Task: estimate the PBEsol on HSE06 geometries result for a scandium–cadmium defect pair (Sc_{Ga}–Cd_{Ga}) in wurtzite GaN (charge 0, spin 1/2, about Cs symmetry, nucleus: Ga with 4 N at 1.94 to 1.95 Å, 4.37 Å from the atom with the most spin, mean of 2 alike).
Answer: ⁶⁹Ga nuclear quadrupole coupling eQV_zz/h 2.40 MHz and net unpaired spin inside the atomic Voronoi polyhedron 0.001 electrons